First-principles data

transition-state theory on r2SCAN+rVV10 predicts that the reaction Si-Si + H2S → Si-SH + H-Si of one molecule with one Si-Si bond in Si40C44H60 model of a-SiC:H at 42 at% H (at one 2.21 Å bond picked for a low transition state, with the attacked Si bonded to 1 H, 2 C and 1 Si, and the leaving Si to 3 C and 1 Si at angles of 88°, 100° and 115° to the bond) (remark: not checked against measurements; the glass is a bond-switching model; other bonds change too; the attacked bond doesn't fully break; no tunnelling or back reaction) has a log10 of the prefactor in s⁻¹ (including the zero-point term, 900 °C) of 13.5.

transition-state theory on r2SCAN+rVV10 gives the reaction Si-O + H2S → Si-SH + H-O of one molecule with one Si-O bond in Si28B6P4O75 glass (a borophosphosilicate with Si, B and P in the atomic proportions 14:3:2) (at one 1.62 Å bond picked for a low transition state, with the attacked Si bonded to 4 O, and the leaving O to 2 Si at an angle of 144° to the bond) (remark: not checked against measurements; the glass is a bond-switching model; no tunnelling or back reaction) a log10 of the prefactor in s⁻¹ (including the zero-point term, 25 °C) of 13.2, a log10 of the rate constant in s⁻¹ (once the molecule is beside the bond, 400 °C) of 1.5, a log10 of the rate per bond in s⁻¹ (in equilibrium with the gas at 1 bar, 400 °C) of -3.5, a log10 of the prefactor in s⁻¹ (including the zero-point term, 400 °C) of 12.5, a log10 of the rate constant in s⁻¹ (once the molecule is beside the bond, 900 °C) of 6.0 and a log10 of the rate per bond in s⁻¹ (in equilibrium with the gas at 1 bar, 900 °C) of 0.4.

transition-state theory on r2SCAN+rVV10 predicts that the reaction S-S + NH3 → S-NH2 + H-S of one molecule with one S-S bond in amorphous GeS2 network (at one 2.05 Å bond picked for a low transition state and for a low product, with the attacked S bonded to 1 S and 1 Ge, and the leaving S to 1 S and 1 Ge at an angle of 104° to the bond) (remark: not checked against measurements; a learned potential made the glass; other bonds change too; includes the molecule's move from another atom, where it may react more easily; no tunnelling or back reaction) has a log10 of the prefactor in s⁻¹ (including the zero-point term, 25 °C) of 14.1, a log10 of the rate constant in s⁻¹ (once the molecule is beside the bond, 400 °C) of -1.9, a log10 of the prefactor in s⁻¹ (including the zero-point term, 400 °C) of 13.1, a log10 of the rate constant in s⁻¹ (once the molecule is beside the bond, 900 °C) of 4.2 and a log10 of the prefactor in s⁻¹ (including the zero-point term, 900 °C) of 12.8.

transition-state theory on r2SCAN+rVV10 gives the reaction P-O + HBr → P-Br + H-O of one molecule with one P-O bond in P-doped amorphous SiO2 (PSG) with eight Si atoms for every P atom (simulation cell Si32P4O74) (at one 1.55 Å bond picked as typical, with the attacked P bonded to 4 O, and the leaving O to 1 P and 1 Si at an angle of 152° to the bond) (remark: not checked against measurements; the glass is a bond-switching model; rough, as the saddle's unstable mode wasn't resolved; no tunnelling or back reaction) a log10 of the prefactor in s⁻¹ (including the zero-point term, 900 °C) of 12.0.

transition-state theory on r2SCAN+rVV10 predicts that the reaction C=C + NH3 → C(NH2)-CH of one molecule with one C=C bond in hydrogenated amorphous carbon (a-C:H, 36 at.% H, C96H54 cell) (at one 1.35 Å bond picked as typical, with the attacked C bonded to 3 C, and the double bond's other C to 1 H and 2 C at angles of 120° and 124° to the bond) (remark: not checked against measurements; the glass is a bond-switching model; no tunnelling or back reaction) has a log10 of the prefactor in s⁻¹ (including the zero-point term, 25 °C) of 10.2, a log10 of the rate constant in s⁻¹ (once the molecule is beside the bond, 400 °C) of -19.0, a log10 of the rate per bond in s⁻¹ (in equilibrium with the gas at 1 bar, 400 °C) of -21.2, a log10 of the prefactor in s⁻¹ (including the zero-point term, 400 °C) of 9.7, a log10 of the rate constant in s⁻¹ (once the molecule is beside the bond, 900 °C) of -7.0 and a log10 of the rate per bond in s⁻¹ (in equilibrium with the gas at 1 bar, 900 °C) of -10.2.

transition-state theory on r2SCAN+rVV10 predicts that the reaction Ta-N + CH3OH → Ta-OCH3 + H-N of one molecule with one Ta-N bond in amorphous Ta3N5 network (at one 1.98 Å bond picked for a low transition state, with the attacked Ta bonded to 5 N, and the leaving N to 3 Ta at angles of 95° and 159° to the bond) (remark: not checked against measurements; a learned potential made the glass; other bonds change too; includes the molecule's move from another atom, where it may react more easily; the attacked bond doesn't fully break; no tunnelling or back reaction) has a log10 of the prefactor in s⁻¹ (including the zero-point term, 25 °C) of 14.6, a log10 of the prefactor in s⁻¹ (including the zero-point term, 400 °C) of 13.9 and a log10 of the prefactor in s⁻¹ (including the zero-point term, 900 °C) of 13.7.

transition-state theory on r2SCAN+rVV10 predicts that the reaction Si-H + HCl → Si-Cl + H2 of one molecule with one Si-H bond in silicon-rich hydrogenated amorphous silicon nitride (SiN:H) with 13% H (modelled as Si52N56H16) (at one 1.48 Å bond picked as typical, with the attacked Si bonded to 1 H and 3 N, and the leaving H to 1 Si) (remark: not checked against measurements; the glass is a bond-switching model; no tunnelling or back reaction) has a log10 of the prefactor in s⁻¹ (including the zero-point term, 900 °C) of 13.1.

transition-state theory on r2SCAN+rVV10 predicts that the reaction Se-Se + HBr → Se-Br + H-Se of one molecule with one Se-Se bond in amorphous GeSe2 network (at one 2.36 Å bond picked as typical, with the attacked Se bonded to 1 Ge and 1 Se, and the leaving Se to 1 Se and 1 Ge at an angle of 101° to the bond) (remark: not checked against measurements; a learned potential made the glass; other bonds change too; no tunnelling or back reaction) has a log10 of the prefactor in s⁻¹ (including the zero-point term, 25 °C) of 12.2, a log10 of the rate constant in s⁻¹ (once the molecule is beside the bond, 400 °C) of 2.3, a log10 of the rate per bond in s⁻¹ (in equilibrium with the gas at 1 bar, 400 °C) of -3.0, a log10 of the prefactor in s⁻¹ (including the zero-point term, 400 °C) of 12.0, a log10 of the rate constant in s⁻¹ (once the molecule is beside the bond, 900 °C) of 6.4 and a log10 of the rate per bond in s⁻¹ (in equilibrium with the gas at 1 bar, 900 °C) of 0.6.

transition-state theory on r2SCAN+rVV10 gives the reaction Ga-O + HF → Ga-F + H-O of one molecule with one Ga-O bond in amorphous Ga2O3 (at one 1.84 Å bond picked for a low transition state, with the attacked Ga bonded to 4 O, and the leaving O to 3 Ga at angles of 94° and 118° to the bond) (remark: not checked against measurements; a learned potential made the glass; the attacked bond doesn't fully break; no tunnelling or back reaction) a log10 of the prefactor in s⁻¹ (including the zero-point term, 25 °C) of 13.2, a log10 of the prefactor in s⁻¹ (including the zero-point term, 400 °C) of 12.9 and a log10 of the prefactor in s⁻¹ (including the zero-point term, 900 °C) of 12.8.